First-principles data

Task: estimate the optB88-vdW result for a Co-on-Pt substitution (Co_Pt) in PdPt2 in No. 139 (1 in 18).
Answer: density of states within about 0.4 eV of the Fermi level 1.489 states/eV per atom, spin polarisation near the Fermi level -7.82 % and largest spin moment on one atom 2.060 μB

Q: What does PBEsol give for Al substituting for Zn in La2ZnN2 in I4/mmm (1 in 5)?
A: The density of states within about 0.4 eV of the Fermi level is 0.294 states/eV per atom.